First-principles data

[r²SCAN] GaAs (F-43m) with Si on 1.56% of the Ga sites (3.4×10²⁰ cm⁻³), periodic array of neutral dopants, at the undoped r2SCAN lattice, site symmetry -43m (remark: not checked against measurements): mean nearest-neighbor distance of Si = 2.400 Å, displacement of Si from the lattice site = 0.00 Å, mean nearest-neighbor distance of the replaced atom in the undoped host = 2.454 Å
[r²SCAN] InP (F-43m) with Si on 3.7% of the In sites (7.3×10²⁰ cm⁻³), periodic array of neutral dopants, at the undoped r2SCAN+rVV10 lattice, site symmetry -43m (remark: not checked against measurements): mean nearest-neighbor distance of Si = 2.319 Å, displacement of Si from the lattice site = 0.00 Å, mean nearest-neighbor distance of the replaced atom in the undoped host = 2.549 Å
[r²SCAN] InAs (F-43m) with Si replacing 3.7% of the As atoms (6.6×10²⁰ cm⁻³), periodic array of neutral dopants, at the undoped r2SCAN+rVV10 lattice, site symmetry -43m (remark: not checked against measurements): mean nearest-neighbor distance of Si = 2.557 Å, displacement of Si from the lattice site = 0.00 Å, mean nearest-neighbor distance of the replaced atom in the undoped host = 2.634 Å
[r²SCAN] crystalline InAs (F-43m) containing 6.25 Si_As impurities per hundred As sites (1.1×10²¹ cm⁻³), periodic array of neutral dopants, at the undoped r2SCAN+rVV10 lattice, site symmetry -43m (remark: not checked against measurements): mean nearest-neighbor distance of Si = 2.562 Å, displacement of Si from the lattice site = 0.00 Å, mean nearest-neighbor distance of the replaced atom in the undoped host = 2.634 Å
[r²SCAN] c-Ge (Fd-3m) at a substitutional Si doping level of 8.1×10²⁰ cm⁻³ (atomic fraction 1.85%), periodic array of neutral dopants, at the undoped r2SCAN lattice, site symmetry -43m (remark: not checked against measurements): mean nearest-neighbor distance of Si = 2.422 Å, displacement of Si from the lattice site = 0.00 Å, mean nearest-neighbor distance of the replaced atom in the undoped host = 2.458 Å
[r²SCAN] c-Ge (Fd-3m) at a substitutional Si doping level of 6.8×10²⁰ cm⁻³ (atomic fraction 1.56%), periodic array of neutral dopants, at the undoped r2SCAN lattice, site symmetry -43m (remark: not checked against measurements): mean nearest-neighbor distance of Si = 2.420 Å, displacement of Si from the lattice site = 0.00 Å, mean nearest-neighbor distance of the replaced atom in the undoped host = 2.458 Å